DFT results

At the r²SCAN with independent particles and HSE06's gap level, ZrSnCl6 [P-31c] (gap: HSE06, wavelength: 589, thickness: 500) shows a polarization anisotropy of the absorption onset of 0.08 eV, a linear absorption coefficient at a wavelength of 589 nm of 0.00 per μm, an independent-particle electronic dielectric constant of 3.82 and a νd of 11.8. According to r²SCAN+rVV10 with independent particles and HSE06's gap, AgBi2O2I3 [P4/nmm, No. 129] (gap: HSE06, wavelength: 589, thickness: 500) has a polarization anisotropy of the absorption onset of 0.46 eV, a linear absorption coefficient at a wavelength of 589 nm of 0.26 per μm, a maximum theoretical power conversion efficiency (PCE) of a solar absorber layer 500 nm thick of 8.9 % and an independent-particle electronic dielectric constant of 6.66. At the r²SCAN with independent particles and G0W0's gap level, Cs2Cd3Nb2S9 [P1, No. 1] (gap: G0W0, wavelength: 589, thickness: 500) shows a polarization anisotropy of the absorption onset of 0.07 eV, a linear absorption coefficient at a wavelength of 589 nm of 0.00 per μm, a maximum theoretical power conversion efficiency (PCE) of a solar absorber layer 500 nm thick of 0.8 %, an independent-particle electronic dielectric constant of 4.44 and a νd of 13.6. According to r²SCAN with independent particles and G0W0's gap, RbNa2BO3 [Pmmn, No. 59] (gap: G0W0, wavelength: 589, thickness: 500) has a polarization anisotropy of the absorption onset of 0.95 eV, a linear absorption coefficient at a wavelength of 589 nm of 0.00 per μm, an independent-particle electronic dielectric constant of 2.32 and a νd of 80.6.